Calculated properties

We ran DFT-r2SCAN on monoclinic Sr2AgIn3 [Cm, #8] and found that its stiffness coefficient c44 is 27.5 GPa, its stiffness coefficient c55 is 22.1 GPa, its stiffness coefficient c66 is 28.3 GPa, its stiffness coefficient c15 is 2.9 GPa, its stiffness coefficient c25 is 6.0 GPa and its stiffness coefficient c35 is 0.8 GPa.
When monoclinic BaAgAuF6 [C2, #5] is calculated with DFT-r2SCAN, the stiffness coefficient c46 is -0.3 GPa.
When orthorhombic CaPd2Bi [Pmmn, #59] is calculated with DFT-r2SCAN (remark: elastically unstable), the stiffness coefficient c44 is -0.6 GPa, the stiffness coefficient c55 is 19.2 GPa and the stiffness coefficient c66 is 27.7 GPa.
When tetragonal WRh3Al2 [P4/mmm, #123] is calculated with DFT-r2SCAN, the stiffness coefficient c11 is 466 GPa, the stiffness coefficient c12 is 123 GPa, the stiffness coefficient c13 is 172 GPa, the stiffness coefficient c33 is 379 GPa, the stiffness coefficient c44 is 163 GPa and the stiffness coefficient c66 is 119 GPa.
When trigonal Sc2Ni3PtGa2 [P3m1, #156] is calculated with DFT-r2SCAN, the stiffness coefficient c11 is 213 GPa, the stiffness coefficient c12 is 125 GPa, the stiffness coefficient c13 is 98.6 GPa, the stiffness coefficient c33 is 196 GPa, the stiffness coefficient c44 is 48.0 GPa and the stiffness coefficient c14 is 7.0 GPa.
We ran DFT-r2SCAN on triclinic Ca4RuN4 [P-1, #2] and found that its stiffness coefficient c45 is -8.2 GPa, its stiffness coefficient c46 is -0.8 GPa and its stiffness coefficient c56 is 5.2 GPa.
We ran r²SCAN+U on AgFe3(SO4)2(OH)6 [R-3m] and found that its stiffness coefficient c11 is 145 GPa, its stiffness coefficient c12 is 45.9 GPa, its stiffness coefficient c13 is 37.5 GPa, its stiffness coefficient c33 is 79.0 GPa, its stiffness coefficient c44 is 35.3 GPa and its stiffness coefficient c14 is 1.4 GPa.
We ran DFT-r2SCAN on monoclinic Cu2In2SiS6 [Cc, #9] and found that its stiffness coefficient c11 is 93.1 GPa, its stiffness coefficient c12 is 26.3 GPa, its stiffness coefficient c13 is 30.1 GPa, its stiffness coefficient c22 is 85.4 GPa, its stiffness coefficient c23 is 26.2 GPa and its stiffness coefficient c33 is 89.4 GPa.
We ran DFT-r2SCAN on monoclinic SmMoO4Cl [C2/m, #12] and found that its stiffness coefficient c11 is 137 GPa, its stiffness coefficient c12 is 38.4 GPa, its stiffness coefficient c13 is 63.9 GPa, its stiffness coefficient c22 is 156 GPa, its stiffness coefficient c23 is 29.0 GPa and its stiffness coefficient c33 is 124 GPa.
When monoclinic Ba8Ag2Zn [C2/m, #12] is calculated with DFT-r2SCAN, the stiffness coefficient c46 is 1.5 GPa.
We ran DFT-r2SCAN on Sc4RhPt5 [C2/m] and found that its stiffness coefficient c44 is 45.9 GPa, its stiffness coefficient c55 is 56.0 GPa, its stiffness coefficient c66 is 58.6 GPa, its stiffness coefficient c15 is 15.3 GPa, its stiffness coefficient c25 is 19.8 GPa and its stiffness coefficient c35 is -23.3 GPa.
When triclinic AgNi2F6 [P-1, #2] is calculated with r²SCAN+U, the stiffness coefficient c45 is 0.8 GPa, the stiffness coefficient c46 is -0.6 GPa and the stiffness coefficient c56 is 0.5 GPa.
We ran r²SCAN+rVV10 on triclinic C10H8ClN3O2Zn [P-1, #2] and found that its stiffness coefficient c24 is 3.9 GPa, its stiffness coefficient c25 is -2.6 GPa, its stiffness coefficient c26 is -3.7 GPa, its stiffness coefficient c34 is -0.6 GPa, its stiffness coefficient c35 is -0.3 GPa and its stiffness coefficient c36 is -3.9 GPa.
When tetragonal TaMn3Rh4 [P4/mmm, #123] is calculated with DFT-r2SCAN, the stiffness coefficient c11 is 341 GPa, the stiffness coefficient c12 is 107 GPa, the stiffness coefficient c13 is 150 GPa, the stiffness coefficient c33 is 278 GPa, the stiffness coefficient c44 is 112 GPa and the stiffness coefficient c66 is 75.8 GPa.
When monoclinic Bi2CuPtO6 [P21/c, #14] is calculated with DFT-r2SCAN, the stiffness coefficient c11 is 213 GPa, the stiffness coefficient c12 is 106 GPa, the stiffness coefficient c13 is 56.1 GPa, the stiffness coefficient c22 is 176 GPa, the stiffness coefficient c23 is 77.6 GPa and the stiffness coefficient c33 is 59.4 GPa.
We ran DFT-r2SCAN on monoclinic Sm2O3 and found that its stiffness coefficient c44 is 35.5 GPa, its stiffness coefficient c55 is 66.8 GPa, its stiffness coefficient c66 is 88.0 GPa, its stiffness coefficient c15 is 20.3 GPa, its stiffness coefficient c25 is 18.8 GPa and its stiffness coefficient c35 is -2.8 GPa.